Computed values

| Compound | Case | Theory | Remark | Result |
|---|---|---|---|---|
| Si(100)-(2×1) passivated with one Cl per dimer atom, in which 6.8 Cl/nm² have been swapped for F | removal of one surface atom as SiF(g), 1.18 nm² cell | HSE06//r2SCAN+rVV10 | not checked against measurements; an upper bound | removal energy (at the easiest site found, with any ligands taken from the surface) 5.99 eV |
| ferroelectric orthorhombic HfO2 | Ta_{Hf}, in its lowest form at each charge | HSE06 | the supercell may bias an open shell's anisotropy; not checked against measurements | transition level above the valence band top at a hydrostatic volume change of -1.5% (+1/0) 4.708 eV; transition level above the valence band top at a hydrostatic volume change of +1.5% (+1/0) 4.647 eV; transition level above the valence band top at -2% biaxial strain in the (001) plane (+1/0) 4.682 eV; transition level above the valence band top at +2% biaxial strain in the (001) plane (+1/0) 4.663 eV; transition level above the valence band top at -1% strain under uniaxial stress along [100] (+1/0) 4.635 eV; transition level above the valence band top at +1% strain under uniaxial stress along [100] (+1/0) 4.694 eV |
| CH3C(CH2)NC(CH3)NC(CH2)CH3 adsorbed on Ni-terminated δ-Ni2Si(100) (axes b < a < c) | - | rev-vdW-DF2 | - | net Bader charge on the adsorbate -0.86 e; work function change on adsorption (one adsorbate per 1.57 nm²) -1.03 eV; highest harmonic wavenumber of the adsorbate 3113 cm-1 |
| Si3H8* dissociation to SiH3SiHSiH3* and H* on NiSi(010) with mixed Ni/Si termination (indexed with b < a < c) | - | RPBE//rev-vdW-DF2 | further bonds break past the saddle | energy of the transition state relative to the gas-phase reactant -0.29 eV |
| gas-phase reaction BiI3 → BiI2 + I | - | r2SCAN-D4//PBE0-D3(BJ) | not checked against measurements | bond dissociation enthalpy at 298 K 183.4 kJ/mol |
| AlCpCl2 adsorbed on Al-terminated θ-CuAl2(001) | - | RPBE//rev-vdW-DF2 | the same calculation in rev-vdW-DF2 missed its lab check on binding energies | harmonic free energy of adsorption at 10 Pa (200 °C) 0.48 eV; harmonic free energy of adsorption at 10 Pa (300 °C) 0.74 eV; harmonic free energy of adsorption at 10 Pa (400 °C) 0.99 eV |
| hydroxylated MgO(111) (13.1 bridging OH/nm²) | surface O atom (bonded to H and 3 Mg, and to Mg of the adsorbate; donating an H bond to O; 0.3 Å above the adsorbate-free surface's top heavy atom) beside the adsorbed product of the step O-H* + O-Mg(C5H5)* → (O)2Mg* + CpH (earlier: MgCp2 binds at O-H and loses Cp as CpH), coverage 1.09 per nm² | r2SCAN+rVV10 | the product may have lower forms | bond length O-H 0.97 Å; shortest bond length O-Mg 2.22 Å; longest bond length O-Mg 2.32 Å; bond length O-Mg (to the adsorbate) 1.95 Å; hydrogen-bond length from H to its acceptor (donated to O) 2.10 Å |
| single HCl molecule on pristine free-standing 2D SiO2 (hexagonal bilayer) | in its physisorption well | r2SCAN+rVV10 | - | net spin moment 0.00 μB |
| bare copper(111) | tetrakis(dimethylamido)hafnium adsorbed on a full inhibitor layer of butylphosphonic acid (bound by BuPO3H2 → PC4H10O3* + ½ H2; 5.4 per nm²), 1.48 nm² cell, gas at 10 Pa | transition-state theory on r2SCAN+rVV10 | not checked against measurements; with estimated vibrations | log10 of the equilibrium fractional coverage by the intact molecule, ignoring reactions (250 °C) -10.9 |
| clean C54 TiSi2(001) surface | C atom (bonded to 3 H and C) of intact adsorbed C2H6, coverage 0.64 per nm² | RPBE ΔSCF on r2SCAN+rVV10 geometries | not checked against measurements; the thin slab distorts; the surface is metastable, as it has a lower form | core-level C 1s binding-energy shift (relative to C bonded to 3 H and C in gaseous C2H6, after adding the adsorbate-free surface's work function) -1.50 eV |
| C2H4 adsorbed on Ru(0001), with a quarter layer of O in hcp hollows (2×2) | coverage 0.99 per nm², intact | vdW-DF2 | not checked against measurements | adsorption energy (negative if bound) -0.60 eV |
| low-density amorphous structure of InGaZnO4 at 5.53 grams per cubic centimetre | O atom (bonded to 2 In, 1 Ga and 1 Zn; 3.57 Å from the defect) at an O vacancy holding one H (charge -1; as H on metal; the missing O was bonded to 3 In and 1 Ga; nearest metals Zn at 1.4 Å, In at 1.8 Å, In at 2.3 Å, Ga at 3.0 Å and Ga at 3.5 Å) | HSE06 on r2SCAN geometries | such values missed their lab check; a learned potential made the glass; metals trap two of the electrons, and in HSE06 such forms are almost never as stable as charge +1; includes a lasting rearrangement of the glass | quadrupole coupling C_Q of ¹⁷O -1.82 MHz |